According to GGA-PBEsol, RbKP6 (space group P4/mcc) has an energy relative to the I422 order of -2.054 meV/atom.